{"formula": "cubic tin dioxide", "sg": "Fd-3m, cubic", "case": "shear strain of +4.5% between the [110] and [001] directions", "xc": "HSE06@PBE", "computed band gap [eV]": 3.5, "lab value": "unstrained SnO2 (P42/mnm): band gap = 3.6 eV (0 K)"}
{"formula": "rhombohedral CuZnSi2O6", "sg": "R3, rhombohedral", "xc": "r2SCAN", "net magnetic moment [μB per atom]": 0.1}